[r²SCAN+rVV10] amorphous HfO₂ with 6.7 OH/nm², reaction Hf(NMe2)4 → HfC8H24N4(H)* (in which the surface's O-H bond parts, with what it took from the surface in brackets; Hf(NMe2)4 = tetrakis(dimethylamido)hafnium) at a full inhibitor layer of benzenethiol (bound by PhSH + OH* → C6H5S* + H2O; 4.2 per nm²), 1.19 nm² cell (remark: an unconfirmed saddle; one patch of a glass that a learned potential made; other bonds change too): N–H distance of the forming or breaking bond in the activated complex = 1.42 angstrom, O–H distance of the forming or breaking bond in the activated complex = 1.16 angstrom